First-principles data

At the ωB97M-V/SMD//B3LYP-D4 level, F⁻-induced scission of the Ge-H bond of Ge(GeH3)(OH)2-H (a Ge model cluster) in water (3 additional explicit H₂O, etchant at 1 mol L⁻¹, associative reaction path) (remark: this method missed its lab check; ωB97M-V's barriers for Ge and SiGe are far above those from measured etch rates) shows a gas-phase electronic energy component of the Gibbs free energy of activation at 25 °C of 18.3 kJ/mol, an implicit solvation term in ΔG‡ (25 °C) of 73.7 kJ/mol, a zero-point component ΔE_ZPE of the Gibbs activation energy at 25 °C of -5.7 kJ/mol, a thermal enthalpy contribution to ΔG‡ at 25 °C of -4.3 kJ/mol and a −TΔS‡ at 25 °C of 64.2 kJ/mol.
At the ωB97M-V/SMD//B3LYP-D4 level, Si–Si scission by aqueous N(CH3)4⁺/OH⁻ in Si(OH)3-SiH3 (Si cluster model) (reactants plus 3 explicit H2O, preformed etchant complex conc. 1 M, associative mechanism) (remark: this method missed its lab check) shows a gas-phase electronic energy component of the Gibbs free energy of activation at 25 °C of 62.4 kJ/mol, an implicit solvation term in ΔG‡ (25 °C) of -19.9 kJ/mol, a zero-point component ΔE_ZPE of the Gibbs activation energy at 25 °C of 0.3 kJ/mol, a thermal enthalpy contribution to ΔG‡ at 25 °C of -3.7 kJ/mol and a −TΔS‡ at 25 °C of 10.9 kJ/mol.
At the ωB97M-V/SMD//B3LYP-D4 level, the aqueous cleavage of the Ge-N bond of Ge(OH)3-NH2 (a cluster model of the oxidised surface of a nitride of Ge) by H3PO4 (3 further explicit waters, etchant at 1 mol/L, associative path) (remark: this method missed its lab check) shows a gas-phase electronic energy component of the Gibbs free energy of activation at 25 °C of -8.0 kJ/mol, an implicit solvation term in ΔG‡ (25 °C) of 59.8 kJ/mol, a zero-point component ΔE_ZPE of the Gibbs activation energy at 25 °C of -8.7 kJ/mol, a thermal enthalpy contribution to ΔG‡ at 25 °C of 1.0 kJ/mol and a −TΔS‡ at 25 °C of -2.3 kJ/mol.
At the ωB97M-V/SMD//B3LYP-D4 level, the aqueous cleavage of the Si-Si bond of Si(SiH3)(CH3)(OH)-SiH3 (a cluster model of silicon with carbon) by HF (3 additional explicit H₂O, etchant at 1 mol L⁻¹, associative reaction path) (remark: this method missed its lab check) shows a gas-phase electronic energy component of the Gibbs free energy of activation at 25 °C of 87.5 kJ/mol, an implicit solvation term in ΔG‡ (25 °C) of -57.3 kJ/mol, a zero-point component ΔE_ZPE of the Gibbs activation energy at 25 °C of 4.9 kJ/mol, a thermal enthalpy contribution to ΔG‡ at 25 °C of 1.0 kJ/mol and a −TΔS‡ at 25 °C of 47.5 kJ/mol.
At the ωB97M-V/SMD//B3LYP-D4 level, the aqueous cleavage of the Si-C bond of Si(OH)3-CH2SiH3 (a cluster model of SiC or SiCO) by water (helped by ethylenediamine) (3 further explicit waters, etchant at 1 mol/L, associative path) (remark: this method missed its lab check) shows a gas-phase electronic energy component of the Gibbs free energy of activation at 25 °C of 53.2 kJ/mol, an implicit solvation term in ΔG‡ (25 °C) of -1.6 kJ/mol, a zero-point component ΔE_ZPE of the Gibbs activation energy at 25 °C of 10.5 kJ/mol, a thermal enthalpy contribution to ΔG‡ at 25 °C of -2.3 kJ/mol and a −TΔS‡ at 25 °C of 58.0 kJ/mol.
At the ωB97M-V/SMD//B3LYP-D4 level, the reaction of H2O2 with Y(OH)2(H2O)–OY(OH)2(H2O) (model compound for Y2O3) in water that cleaves the Y–O linkage but not the reagent's O–O bond (3 extra explicit H2O, [etchant] = 1 M, incoming ligand coordinates to the metal first) (remark: this method missed its lab check; the metal has fewer neighbors than in many solids, so may react far more easily than its film; the metal may hold too few waters; ωB97M-V's barriers on metals are below measured ones; forms with a further bridge, which can be much lower, were left out) shows a gas-phase electronic energy component of the Gibbs free energy of activation at 25 °C of 51.2 kJ/mol, an implicit solvation term in ΔG‡ (25 °C) of -10.4 kJ/mol, a zero-point component ΔE_ZPE of the Gibbs activation energy at 25 °C of 6.4 kJ/mol, a thermal enthalpy contribution to ΔG‡ at 25 °C of -4.3 kJ/mol and a −TΔS‡ at 25 °C of 8.8 kJ/mol.
At the ωB97M-V/SMD//B3LYP-D4 level, the aqueous cleavage of the Si-Si bond of Si(SiH3)F2-SiH3 (a cluster model of silicon) by HF (6 further explicit waters, etchant at 1 mol/L, associative path) (remark: this method missed its lab check; B3LYP-D4 and ωB97M-V disagree, so the saddle may be misplaced) shows a gas-phase electronic energy component of the Gibbs free energy of activation at 25 °C of 45.1 kJ/mol, an implicit solvation term in ΔG‡ (25 °C) of -36.3 kJ/mol, a zero-point component ΔE_ZPE of the Gibbs activation energy at 25 °C of 9.0 kJ/mol, a thermal enthalpy contribution to ΔG‡ at 25 °C of 0.0 kJ/mol and a −TΔS‡ at 25 °C of 55.9 kJ/mol.
At the ωB97M-V/SMD//B3LYP-D4 level, germanium–hydrogen bond cleavage by HF in aqueous media for germanium modeled as a GeH(GeH3)(OH)–H cluster (direct mechanism with no adduct intermediate, 3 additional explicit waters, etchant concentration 1 mol/L) (remark: this method missed its lab check; ωB97M-V's barriers for Ge and SiGe are far above those from measured etch rates) shows a gas-phase electronic energy component of the Gibbs free energy of activation at 25 °C of 92.3 kJ/mol, an implicit solvation term in ΔG‡ (25 °C) of -9.7 kJ/mol, a zero-point component ΔE_ZPE of the Gibbs activation energy at 25 °C of -4.9 kJ/mol, a thermal enthalpy contribution to ΔG‡ at 25 °C of 1.9 kJ/mol and a −TΔS‡ at 25 °C of 45.0 kJ/mol.
At the ωB97M-V/SMD//B3LYP-D4 level, Si–N bond cleavage in SiH2(NH2)–NHSiH3 (cluster model of H-rich nitride or polysilazane) by HF with H3O⁺ in aqueous solution (reactants plus 3 explicit H2O, preformed etchant complex conc. 1 M, associative mechanism) (remark: this method missed its lab check; probably overstates the barrier, as another protonated group would leave first; ωB97M-V's Si-N barriers are far below those from measured etch rates) shows a gas-phase electronic energy component of the Gibbs free energy of activation at 25 °C of 25.0 kJ/mol, an implicit solvation term in ΔG‡ (25 °C) of 9.8 kJ/mol, a zero-point component ΔE_ZPE of the Gibbs activation energy at 25 °C of -9.5 kJ/mol, a thermal enthalpy contribution to ΔG‡ at 25 °C of 2.1 kJ/mol and a −TΔS‡ at 25 °C of -6.6 kJ/mol.
At the ωB97M-V/SMD//B3LYP-D4 level, Si–N bond cleavage in SiH2(NH2)–NHSiH3 (cluster model of H-rich nitride or polysilazane) by HF in aqueous solution (3 additional explicit H₂O, etchant at 1 mol L⁻¹, associative reaction path) (remark: this method missed its lab check; probably overstates the barrier, as another protonated group would leave first; ωB97M-V's Si-N barriers are far below those from measured etch rates) shows a gas-phase electronic energy component of the Gibbs free energy of activation at 25 °C of 88.7 kJ/mol, an implicit solvation term in ΔG‡ (25 °C) of -17.6 kJ/mol, a zero-point component ΔE_ZPE of the Gibbs activation energy at 25 °C of -9.2 kJ/mol, a thermal enthalpy contribution to ΔG‡ at 25 °C of -4.2 kJ/mol and a −TΔS‡ at 25 °C of 7.3 kJ/mol.
According to ωB97M-V/SMD//B3LYP-D4, the aqueous cleavage of the Ge-Te bond of GeH2(OH)-TeGeH3 (a cluster model of GeTe) by OH⁻ (3 further explicit waters, etchant at 1 mol/L, direct path with no adduct) (remark: this method missed its lab check) has a gas-phase electronic energy component of the Gibbs free energy of activation at 25 °C of -100.3 kJ/mol, an implicit solvation term in ΔG‡ (25 °C) of 77.8 kJ/mol, a zero-point component ΔE_ZPE of the Gibbs activation energy at 25 °C of 11.1 kJ/mol, a thermal enthalpy contribution to ΔG‡ at 25 °C of -3.3 kJ/mol and a −TΔS‡ at 25 °C of 61.8 kJ/mol.
According to ωB97M-V/SMD//B3LYP-D4, aqueous Si–N bond cleavage by HF2⁻ at a Si(OH)-NH corner site of the Si4(NH)6 cage model of silicon nitride (other corners H-terminated) (direct mechanism with no adduct intermediate, 3 additional explicit waters, etchant concentration 1 mol/L) (remark: this method missed its lab check; ωB97M-V's Si-N barriers are far below those from measured etch rates) has a gas-phase electronic energy component of the Gibbs free energy of activation at 25 °C of 67.5 kJ/mol, an implicit solvation term in ΔG‡ (25 °C) of -106.0 kJ/mol, a zero-point component ΔE_ZPE of the Gibbs activation energy at 25 °C of 19.0 kJ/mol, a thermal enthalpy contribution to ΔG‡ at 25 °C of -1.9 kJ/mol and a −TΔS‡ at 25 °C of 58.5 kJ/mol.
At the ωB97M-V/SMD//B3LYP-D4 level, the rupture of the Si–Si bond in SiH2(SiH3)-SiH3 (a cluster representing silicon) by hydrolysis in aqueous medium with H3PO4 as promoter (direct mechanism with no adduct intermediate, 3 additional explicit waters, etchant concentration 1 mol/L) (remark: this method missed its lab check) shows a gas-phase electronic energy component of the Gibbs free energy of activation at 25 °C of 124.7 kJ/mol, an implicit solvation term in ΔG‡ (25 °C) of -31.9 kJ/mol, a zero-point component ΔE_ZPE of the Gibbs activation energy at 25 °C of -1.0 kJ/mol, a thermal enthalpy contribution to ΔG‡ at 25 °C of 0.1 kJ/mol and a −TΔS‡ at 25 °C of 51.1 kJ/mol.
At the ωB97M-V/SMD//B3LYP-D4 level, the aqueous cleavage of the Zn-O bond of Zn(OH)(H2O)2-OGa(OH)2(H2O) (a cluster model of an oxide of In, Ga, Zn or Sn, such as IGZO or ITO) by F⁻ (3 extra explicit H2O, [etchant] = 1 M, incoming ligand coordinates to the metal first) (remark: this method missed its lab check; the metal has fewer neighbors than in many solids, so may react far more easily than its film; the metal may hold too few waters; ωB97M-V's barriers on metals are below measured ones; forms with a further bridge, which can be much lower, were left out) shows a gas-phase electronic energy component of the Gibbs free energy of activation at 25 °C of 29.3 kJ/mol, an implicit solvation term in ΔG‡ (25 °C) of -1.2 kJ/mol, a zero-point component ΔE_ZPE of the Gibbs activation energy at 25 °C of -0.7 kJ/mol, a thermal enthalpy contribution to ΔG‡ at 25 °C of -2.3 kJ/mol and a −TΔS‡ at 25 °C of 4.3 kJ/mol.
According to ωB97M-V/SMD//B3LYP-D4, Al–O bond rupture by aqueous HCl attack on aluminum silicate modeled as the [Al(OH)3–OSi(OH)3]⁻ cluster (1 M pre-complexed etchant, +3 explicit H2O, new metal-ligand bond forms first) (remark: this method missed its lab check; the metal has fewer neighbors than in many solids, so may react far more easily than its film; the metal may hold too few waters; ωB97M-V's barriers on metals are below measured ones; forms with a further bridge, which can be much lower, were left out) has a gas-phase electronic energy component of the Gibbs free energy of activation at 25 °C of 49.5 kJ/mol, an implicit solvation term in ΔG‡ (25 °C) of 9.1 kJ/mol, a zero-point component ΔE_ZPE of the Gibbs activation energy at 25 °C of -9.3 kJ/mol, a thermal enthalpy contribution to ΔG‡ at 25 °C of -2.7 kJ/mol and a −TΔS‡ at 25 °C of 5.6 kJ/mol.
According to ωB97M-V/SMD//B3LYP-D4, the combined attack of HF(aq) and H3O⁺(aq) that cleaves the Si–N bond in silicon nitride modeled as the cluster Si(NH2)3-N(SiH3)2 (reactants plus 3 explicit H2O, preformed etchant complex conc. 1 M, associative mechanism) (remark: this method missed its lab check; probably overstates the barrier, as another protonated group would leave first; ωB97M-V's Si-N barriers are far below those from measured etch rates) has a gas-phase electronic energy component of the Gibbs free energy of activation at 25 °C of 134.3 kJ/mol, an implicit solvation term in ΔG‡ (25 °C) of -39.2 kJ/mol, a zero-point component ΔE_ZPE of the Gibbs activation energy at 25 °C of -13.0 kJ/mol, a thermal enthalpy contribution to ΔG‡ at 25 °C of -2.5 kJ/mol and a −TΔS‡ at 25 °C of 5.1 kJ/mol.
According to ωB97M-V/SMD//B3LYP-D4, the aqueous cleavage of the Si-N bond of Si(NHSiH3)3-NH2 (a cluster model of silicon nitride) by NH2OH (by its O) (3 additional explicit H₂O, etchant at 1 mol L⁻¹, associative reaction path) (remark: this method missed its lab check; ωB97M-V's Si-N barriers are far below those from measured etch rates) has a gas-phase electronic energy component of the Gibbs free energy of activation at 25 °C of 29.9 kJ/mol, an implicit solvation term in ΔG‡ (25 °C) of -23.3 kJ/mol, a zero-point component ΔE_ZPE of the Gibbs activation energy at 25 °C of 8.6 kJ/mol, a thermal enthalpy contribution to ΔG‡ at 25 °C of -2.1 kJ/mol and a −TΔS‡ at 25 °C of 58.9 kJ/mol.
At the ωB97M-V/SMD//B3LYP-D4 level, H3O⁺-mediated Si–O bond hydrolysis in Si(OH)3–OSiF3 (SiO2 cluster model) in aqueous solution (3 additional explicit H₂O, etchant at 1 mol L⁻¹, associative reaction path) (remark: this method missed its lab check; probably too high, as the hydronium must stay beside the bond) shows a gas-phase electronic energy component of the Gibbs free energy of activation at 25 °C of 21.6 kJ/mol, an implicit solvation term in ΔG‡ (25 °C) of 2.8 kJ/mol, a zero-point component ΔE_ZPE of the Gibbs activation energy at 25 °C of 1.3 kJ/mol, a thermal enthalpy contribution to ΔG‡ at 25 °C of -1.8 kJ/mol and a −TΔS‡ at 25 °C of 56.1 kJ/mol.
At the ωB97M-V/SMD//B3LYP-D4 level, the splitting of SiH3-Br at the Si-Br bond by F⁻ under aqueous conditions (3 additional explicit H₂O, etchant at 1 mol L⁻¹, associative reaction path) (remark: this method missed its lab check; rough, as its top isn't a saddle) shows a gas-phase electronic energy component of the Gibbs free energy of activation at 25 °C of -26.0 kJ/mol, an implicit solvation term in ΔG‡ (25 °C) of 10.7 kJ/mol, a zero-point component ΔE_ZPE of the Gibbs activation energy at 25 °C of 4.3 kJ/mol, a thermal enthalpy contribution to ΔG‡ at 25 °C of 3.9 kJ/mol and a −TΔS‡ at 25 °C of 37.8 kJ/mol.
At the ωB97M-V/SMD//B3LYP-D4 level, the aqueous Si(SiH3)3-H + H2F3⁻ reaction (Si-H cleavage, Si cluster model) (3 additional explicit H₂O, etchant at 1 mol L⁻¹, associative reaction path) (remark: this method missed its lab check) shows a gas-phase electronic energy component of the Gibbs free energy of activation at 25 °C of 2.6 kJ/mol, an implicit solvation term in ΔG‡ (25 °C) of 34.1 kJ/mol, a zero-point component ΔE_ZPE of the Gibbs activation energy at 25 °C of -4.2 kJ/mol, a thermal enthalpy contribution to ΔG‡ at 25 °C of 0.1 kJ/mol and a −TΔS‡ at 25 °C of 54.6 kJ/mol.
According to ωB97M-V/SMD//B3LYP-D4, HCl-mediated Al–Sb bond scission in the AlSb model cluster Al(OH)2(H2O)-SbH2 in water (1 M pre-complexed etchant, +3 explicit H2O, new metal-ligand bond forms first) (remark: this method missed its lab check; the metal has fewer neighbors than in many solids, so may react far more easily than its film; the metal may hold too few waters; ωB97M-V's barriers on metals are below measured ones) has a gas-phase electronic energy component of the Gibbs free energy of activation at 25 °C of 114.0 kJ/mol, an implicit solvation term in ΔG‡ (25 °C) of -87.6 kJ/mol, a zero-point component ΔE_ZPE of the Gibbs activation energy at 25 °C of 0.0 kJ/mol, a thermal enthalpy contribution to ΔG‡ at 25 °C of -4.8 kJ/mol and a −TΔS‡ at 25 °C of 10.5 kJ/mol.
According to ωB97M-V/SMD//B3LYP-D4, H3PO4-mediated Al–N bond scission in the AlN model cluster Al(OH)2(H2O)-NHAl(OH)2(H2O) in water (3 extra explicit H2O, [etchant] = 1 M, incoming ligand coordinates to the metal first) (remark: this method missed its lab check; the metal has fewer neighbors than in many solids, so may react far more easily than its film; the metal may hold too few waters; ωB97M-V's barriers on metals are below measured ones; forms with a further bridge, which can be much lower, were left out) has a gas-phase electronic energy component of the Gibbs free energy of activation at 25 °C of 27.6 kJ/mol, an implicit solvation term in ΔG‡ (25 °C) of 47.1 kJ/mol, a zero-point component ΔE_ZPE of the Gibbs activation energy at 25 °C of -16.5 kJ/mol, a thermal enthalpy contribution to ΔG‡ at 25 °C of 2.1 kJ/mol and a −TΔS‡ at 25 °C of -5.7 kJ/mol.
At the ωB97M-V/SMD//B3LYP-D4 level, the aqueous oxidation of the Si-Si bond of SiH(OH)2-SiH3 (a cluster model of silicon) by peracetic acid (3 further explicit waters, etchant at 1 mol/L, multistep oxidation) (remark: this method missed its lab check) shows a gas-phase electronic energy component of the Gibbs free energy of activation at 25 °C of 1.5 kJ/mol, an implicit solvation term in ΔG‡ (25 °C) of 5.4 kJ/mol, a zero-point component ΔE_ZPE of the Gibbs activation energy at 25 °C of 7.6 kJ/mol, a thermal enthalpy contribution to ΔG‡ at 25 °C of -4.7 kJ/mol and a −TΔS‡ at 25 °C of 62.2 kJ/mol.
According to ωB97M-V/SMD//B3LYP-D4, the aqueous cleavage of the Si-O bond of Si(CH2NH2)(OH)2-OSiH3 (a cluster model of a low-k film or a silane's monolayer) by acid hydrolysis with H3O⁺ (3 additional explicit H₂O, etchant at 1 mol L⁻¹, associative reaction path) (remark: this method missed its lab check) has a gas-phase electronic energy component of the Gibbs free energy of activation at 25 °C of 106.5 kJ/mol, an implicit solvation term in ΔG‡ (25 °C) of -47.9 kJ/mol, a zero-point component ΔE_ZPE of the Gibbs activation energy at 25 °C of 3.4 kJ/mol, a thermal enthalpy contribution to ΔG‡ at 25 °C of -5.1 kJ/mol and a −TΔS‡ at 25 °C of 12.6 kJ/mol.